First-principles data

According to r2SCAN, HfRuRhGa in F-43m has a reflection dip wavelength λ_dip of 440 nm and a dip reflectance of 39 %. At the r2SCAN level, ullmannite-type PdSbS shows a reflection dip wavelength λ_dip of 530 nm and a dip reflectance of 36 %. According to r2SCAN, Hf3Al3C in Fd-3m has a reflection dip wavelength λ_dip of 630 nm and a dip reflectance of 45 %. According to r2SCAN, HfZr2Se4 in C2/m has a reflection dip wavelength λ_dip of 520 nm and a dip reflectance of 21 %.